Calculated properties

MgSb₂O₄ in P4₂/mbc, temperature: 300
functional: r2SCAN
c-axis lattice thermal conductivity at 300 K from the Boltzmann transport equation with r2SCAN: 6.43 W m-1 K-1

chalcopyrite cadmium germanium arsenide, temperature: 300
functional: r2SCAN
c-axis lattice thermal conductivity at 300 K from the Boltzmann transport equation with r2SCAN: 7.36 W m-1 K-1
observed: thermal conductivity 0.042 W/(cm K) (chalcopyrite, single crystal)

Sc2(CN2)3 in R-3c, temperature: 300
functional: r2SCAN
c-axis lattice thermal conductivity at 300 K from the Boltzmann transport equation with r2SCAN: 6.29 W m-1 K-1

Hf2ZrN4 in R-3m, temperature: 300
functional: r2SCAN
c-axis lattice thermal conductivity at 300 K from the Boltzmann transport equation with r2SCAN: 5.46 W m-1 K-1

double perovskite La₂MgGeO₆, temperature: 300
functional: r2SCAN
c-axis lattice thermal conductivity at 300 K from the Boltzmann transport equation with r2SCAN: 3.75 W m-1 K-1

SnGeSeS in Pmc2₁, temperature: 300
functional: r²SCAN+rVV10
c-axis lattice thermal conductivity at 300 K from the Boltzmann transport equation with r2SCAN: 1.12 W m-1 K-1

KTlCdSe3 in Cc, temperature: 300
functional: r²SCAN+rVV10
c-axis lattice thermal conductivity at 300 K from the Boltzmann transport equation with r2SCAN: 0.30 W m-1 K-1

niningerite (magnesium sulfide), temperature: 300, grain: 20
functional: r²SCAN+rVV10
c-axis lattice thermal conductivity at 300 K from the Boltzmann transport equation with r2SCAN: 19.00 W m-1 K-1

double perovskite barium indium tantalate, temperature: 300
functional: r2SCAN
c-axis lattice thermal conductivity at 300 K from the Boltzmann transport equation with r2SCAN: 6.91 W m-1 K-1

Tl2AgAl3Si3O12 in Cc, temperature: 300
functional: r2SCAN
c-axis lattice thermal conductivity at 300 K from the Boltzmann transport equation with r2SCAN: 1.14 W m-1 K-1

Tl2LuSc5Te10 in C2/m, temperature: 300
functional: r2SCAN
c-axis lattice thermal conductivity at 300 K from the Boltzmann transport equation with r2SCAN: 0.34 W m-1 K-1

GaGe₂Si₄As in R3m, temperature: 300
functional: r2SCAN
c-axis lattice thermal conductivity at 300 K from the Boltzmann transport equation with r2SCAN: 35.73 W m-1 K-1

CsMgH3 in Pmmn, temperature: 300
functional: r2SCAN
c-axis lattice thermal conductivity at 300 K from the Boltzmann transport equation with r2SCAN: 1.99 W m-1 K-1

CdZnSb₂ in Pca2₁, temperature: 300
functional: r²SCAN+rVV10
c-axis lattice thermal conductivity at 300 K from the Boltzmann transport equation with r2SCAN: 0.66 W m-1 K-1

CoAl(BO₃)₂ in R3̄, temperature: 300, grain: 20
functional: r2SCAN
c-axis lattice thermal conductivity at 300 K from the Boltzmann transport equation with r2SCAN: 40.99 W m-1 K-1

Zn₄As₂Br₃ in Pa3̄, temperature: 300
functional: r2SCAN
c-axis lattice thermal conductivity at 300 K from the Boltzmann transport equation with r2SCAN: 0.95 W m-1 K-1

ZrSn₂O₆ in Cmmm, temperature: 300
functional: r2SCAN
c-axis lattice thermal conductivity at 300 K from the Boltzmann transport equation with r2SCAN: 33.36 W m-1 K-1

Be₂GeSiN₄ in I4̄, temperature: 300
functional: r2SCAN
c-axis lattice thermal conductivity at 300 K from the Boltzmann transport equation with r2SCAN: 109.46 W m-1 K-1

ScGe₂SbTe₆ in R3, temperature: 300
functional: r²SCAN+rVV10
c-axis lattice thermal conductivity at 300 K from the Boltzmann transport equation with r2SCAN: 1.02 W m-1 K-1

PdB₅P₇O₂₆ in P2, temperature: 300
functional: r2SCAN
c-axis lattice thermal conductivity at 300 K from the Boltzmann transport equation with r2SCAN: 17.26 W m-1 K-1

Cd2SeS in I-42d, temperature: 300, grain: 50
functional: r2SCAN
c-axis lattice thermal conductivity at 300 K from the Boltzmann transport equation with r2SCAN: 7.63 W m-1 K-1
κL/κL,bulk for a grain size of 50 nm (r2SCAN, 300 K): 30 %

Al2SiTe in I-42d, temperature: 300
functional: r²SCAN+rVV10
c-axis lattice thermal conductivity at 300 K from the Boltzmann transport equation with r2SCAN: 14.94 W m-1 K-1

Cs4Zn2PbSn in Pmmn, temperature: 300
functional: r2SCAN
c-axis lattice thermal conductivity at 300 K from the Boltzmann transport equation with r2SCAN: 0.34 W m-1 K-1

CsInSb2As2 in C2221, temperature: 300
functional: r²SCAN+rVV10
c-axis lattice thermal conductivity at 300 K from the Boltzmann transport equation with r2SCAN: 0.50 W m-1 K-1